First-principles data

ScPt2Cu [#139] / HSE06 / Debye temperature from elastic wave velocities: 309.1 K
Sc2RuNi [#123], at 5 GPa / vdW-DF3-opt2 / electronic density of states near the Fermi level (within about 0.2 eV): 0.415 states/eV per atom
La2Te2S [#166] / HSE06+D3(BJ) / calculated energy band gap: 1.31 eV
K2CaZrS4 [#10] / PBEsol / electron band mass: 0.58 m₀
BaPdZn2 [#166] / r2SCAN+SOC / ΔE_f: -0.46 eV per atom
Rb2In2PbSn [P4mm], +1.8% shear strain between [001] and [110] / HISS / strain energy E_s: 0.190 meV/atom / τ: 0.099 GPa
Mg2Cu3Ge [#166] / HSE06 (remark: doubtful: it includes the strain energy of another functional's geometry) / ΔE_f: -0.19 eV per atom
Co5In [#189] / HSE06 / net magnetization: 1.58 μB/atom
NaZn2AlSe3S [#8] / PBEsol / Debye temperature from elastic wave velocities: 243.4 K
Sc2O2ClI [#99] / HSE06 / calculated min. direct gap: 3.810 eV
RbNaAg4Au2S4 [C2/m] / PBEsol / average ε_∞: 6.294 / orientationally averaged refractive index in the long-wavelength limit: 2.509
Hg2As3Br [#15] / PBEsol / ΔE_f: -0.18 eV per atom